Simulation summary

Within WC, YZn2Al2 [I4/mmm] is found to have a mean density of states in a window of roughly ±0.2 eV centred on EF of 0.252 states/eV per atom.

tetragonal AlInTiHf [P4mm, #99] was studied in LDA, where its mean density of states in a window of roughly ±0.2 eV centred on EF equals 0.852 states/eV per atom and its average vF equals 3.161 10⁵ m/s.

CoAgTe4 [P2/m] (at 1.5 GPa) was studied in LDA, where its mean density of states in a window of roughly ±0.2 eV centred on EF equals 0.510 states/eV per atom.

Within PBEsol, rhombohedral Al3FeZrY [R3m, #160] is found to have a mean density of states in a window of roughly ±0.2 eV centred on EF of 1.000 states/eV per atom, a spin polarization near the Fermi level of -11.16 %, a Hill-averaged shear modulus GH of 64.39 GPa, a polycrystalline Young's modulus (Hill) of 159.6 GPa, an elastic stiffness constant C11 of 186.7 GPa and an elastic stiffness constant C12 of 59.09 GPa.